Simulation summary

Compound  Case  Method  Remark  Increase in IIR per cell, reported as one line of the same peak amplitude [km/mol]
α-cristobalite SiO2(101) with 4.9 single silanols per nm²  gain peak (mostly the O-H stretch of weakly hydrogen-bonded OH bonded to Si; the 3rd highest in wavenumber of 3 such) in the infrared difference spectrum (after less before, reacting groups only, field normal to the surface, 20 cm-1 line width) of the step O-H* + MoOCl4 → O-MoOCl3* + HCl, 1.6 nm² cell  r2SCAN+rVV10  not checked against measurements; the product may have lower forms  16